Calculated properties

According to HISS, the (110) surface plane of tetragonal Ir2 Ta1 Ti1 (space group P4/mmm, no. 123) (4.1 Å slab) (remark: doubtful: it includes the strain energy of another functional's geometry) has a surface energy of 3.1 J/m2.
At the GGA-PBEsol level, the (101) surface plane of tetragonal Ca1 Cu4 Ni2 (space group I4/mmm, no. 139) (11.3 Å slab) shows a surface energy of 1.8 J/m2.
At the r2SCAN+SOC level, the (101) surface plane of tetragonal Au5 Ca1 La4 (space group P4/mmm, no. 123) (10.8 Å slab) (remark: doubtful: it includes the strain energy of another functional's geometry) shows a surface energy of 1.0 J/m2.
At the SevenNet-l3i5 (machine-learned potential) level, the (10-11) surface plane of rhombohedral Ni3 Rh2 (space group R-3m, no. 166) (8.9 Å slab) shows a surface energy of 2.3 J/m2.
According to HSE, the (010) surface plane of orthorhombic Cr1 La1 Se3 (space group Pnma, no. 62) (3.9 Å slab) (remark: doubtful: it includes the strain energy of another functional's geometry) has a surface energy of 0.5 J/m2.
At the HSE level, the (100) surface of Rh2Pd13 (space group P-1) (9.0 Å film) (remark: doubtful: it includes the strain energy of another functional's geometry) shows a surface energy of 1.7 J/m2.
At the GGA-PBEsol level, the (11-20) surface plane of trigonal Ga2 Ge2 La1 (space group P-3m1, no. 164) (6.6 Å slab) shows a surface energy of 0.8 J/m2.
According to r²SCAN, the (100) surface of YSc2Sb3 (space group I4/mmm) (6.3 Å film) has a surface energy of 1.2 J/m2.
According to PET-OMAD-S (machine-learned potential), the (10-10) surface plane of trigonal Ag1 Al5 (space group P-3m1, no. 164) (7.4 Å slab) has a surface energy of 1.0 J/m2.
At the r²SCAN level, the (010) surface plane of orthorhombic Mo6 Nb1 V2 W3 (space group Cmmm, no. 65) (4.7 Å slab) shows a surface energy of 3.8 J/m2.
According to r²SCAN, the (110) surface plane of tetragonal Ni4 Ru1 (space group I4/m, no. 87) (11.9 Å slab) has a surface energy of 2.7 J/m2.
According to GGA-PBEsol, the (001) surface plane of cubic In1 Ir4 Se8 (space group F-43m, no. 216) (5.3 Å slab) has a surface energy of 0.5 J/m2.
According to HISS, the (11-20) surface of VTa2NbC4 (space group R3m) (7.7 Å film) (remark: doubtful: it includes the strain energy of another functional's geometry) has a surface energy of 3.5 J/m2.
According to GGA-PBEsol, the (010) surface of Ca2ScSbO6 (space group P21/c) (5.6 Å film) has a surface energy of 1.3 J/m2.
At the PET-OMat-S (machine-learned potential) level, the (100) surface plane of tetragonal Ge1 Nb1 Ti1 (space group P4/nmm, no. 129) (10.8 Å slab) shows a surface energy of 2.0 J/m2.
According to PET-OMAD-S+D3(BJ) (machine-learned potential), the (010) surface of Cu2CdGeS3Te (space group Cm) (11.9 Å film) has a surface energy of 0.9 J/m2.